First-principles data

electron-impact fragmentation of AlCl(SH) gas into the positive ion AlCl⁺ and the negative ion SH⁻
functional: B2GP-PLYP-D3(BJ)//ωB97X-D3(BJ)
remark: not checked against measurements
thermodynamic threshold (T = 0 K): 8.97 eV

polar dissociation of an isolated SiCl$_{3}$ molecule to SiCl$_{2}$⁺ and Cl⁻ by electron impact
functional: B2GP-PLYP-D3(BJ)//ωB97X-D3(BJ)
remark: not checked against measurements
thermodynamic threshold (T = 0 K): 8.83 eV